First-principles data

We ran r2SCAN+D3(BJ)-ATM on Cs4RuO4(001) (I4/m, no. 87) (5.9 Å film) (remark: not the ground state) and found that its electron affinity is 1.18 eV.

We ran GGA-PBEsol on the (100) surface of AgTaO3 (P4/mbm) (11.0 Å film) and found that its electron affinity is 4.03 eV.

We ran r²SCAN on rubidium monouranate(100) (I4/mmm, no. 139) (4.3 Å film) and found that its electron affinity is 1.86 eV.

When LiSnAs(10-11) (R-3m, no. 166) (7.2 Å film) is calculated with r²SCAN, the electron affinity is 3.29 eV.

When a free-standing 2D crystal of HfSeHBr (R3m, no. 160) (2 layers) is calculated with rVV10 (remark: doubtful), the electron affinity is 5.23 eV.

We ran HISS on a free-standing 2D crystal of HPbOI (C2/m, no. 12) (2 layers) and found that its electron affinity is 3.27 eV.

When calcium metastannate(10-11) (R-3, no. 148) (18.2 Å film) is calculated with GGA-PBEsol, the electron affinity is 2.93 eV.

When a free-standing 2D crystal of cadmium dichloride (R-3m, no. 166) (1 layer) is calculated with HSE06@PBE, the electron affinity is 3.61 eV.

When chalcopyrite CGSe(110) (4.0 Å film) is calculated with GGA-PBEsol, the electron affinity is 3.73 eV. In the lab, CuGaSe2 (I-42d) shows an electron affinity of 4 eV.

We ran HSE on KNaCu2Te2(11-20) (P-3m1, no. 164) (8.8 Å film) and found that its electron affinity is 2.40 eV.

When K2RuBr6(001) (C2/m, no. 12) (11.8 Å film) is calculated with r²SCAN, the electron affinity is 5.45 eV.

We ran SCAN on Mg2MnGaN4(110) (Pmn21, no. 31) (8.5 Å film) and found that its electron affinity is 3.12 eV.

When Ga4AlN2As3(11-20) (R3m, no. 160) (5.5 Å film) is calculated with BEEF-vdW, the electron affinity is 4.53 eV.

When InAlO3(11-20) (R3c, no. 161) (10.3 Å film) is calculated with SOGGA, the electron affinity is 4.62 eV.

We ran r²SCAN on the Na_Ca defect in a sheet of CaTlBr3 (1 in 6) (remark: doubtful) and found that its electron affinity is 5.94 eV.

When a free-standing 2D crystal of C3NH5Br is calculated with PBEsol+D3, the electron affinity is 3.14 eV.

We ran r2SCAN+D4 on the (100) surface of Ba2Sr2P2O (I4/mmm) (9.6 Å film) and found that its electron affinity is 1.31 eV.

When a free-standing 2D crystal of HgTeCl (P-1, no. 2) (4 layers) is calculated with mBEEF, the electron affinity is 4.76 eV.

We ran r²SCAN on YHOSe(100) (P21/m, no. 11) (15.4 Å film) and found that its electron affinity is 2.83 eV.

We ran rMS-RPBEl on the (100) surface of Pb5SSe3Te (I4mm) (8.7 Å film) and found that its electron affinity is 3.36 eV.

We ran HSE on AlBN2(11-20) (R3m, no. 160) (8.5 Å film) and found that its electron affinity is 2.01 eV.

We ran r²SCAN on the (100) surface of GaAl4As3Sb2 (I-4m2) (4.2 Å film) and found that its electron affinity is 3.73 eV.

When the (010) surface of BaTa2O6 (C2/m) (7.8 Å film) is calculated with r2SCAN+D3(BJ)-ATM, the electron affinity is 2.17 eV.

When a (100) film of YAl3O6 (about 10 Å thick (on the ordered crystal's own axes), with In for the outermost Al) is calculated with HSE (remark: doubtful: the cells may differ in a second way, such as a distortion that only some of them made, so their differences needn't come from the stated change), the electron affinity is 2.61 eV.

We ran GGA-PBEsol on cristobalite-type germanium oxide(001) (P41212, no. 92) (10.8 Å film) and found that its electron affinity is 5.94 eV.

We ran HSE on a (11-20) slab of nickel(III) fluoride (about 10 Å thick, with H for the outermost F) and found that its electron affinity is 6.70 eV.

When As substituting for S in a sheet of SnSSe (1 in 12) is calculated with GGA-PBEsol, the electron affinity is 5.97 eV.

We ran GGA-PBEsol on Tl2PdClBr3(010) (Amm2, no. 38) (15.2 Å film) and found that its electron affinity is 4.10 eV.

When a sheet of CrSCl (P3m1) (3 layers) is calculated with r2SCAN+rVV10 (remark: doubtful), the electron affinity is 6.38 eV.

We ran r²SCAN on the (001) surface of low-temperature orthorhombic NaCN (Pmmn) (4.9 Å film) and found that its electron affinity is 1.87 eV.

When a free-standing 2D crystal of In4Al3GaS6Se2 is calculated with GGA-PBEsol (remark: doubtful), the electron affinity is 4.19 eV.

We ran HSE on the V_Se[0] defect (site 2 of 4) in a sheet of InGa3Se4 (32-atom cell) (remark: doubtful) and found that its electron affinity is 4.45 eV.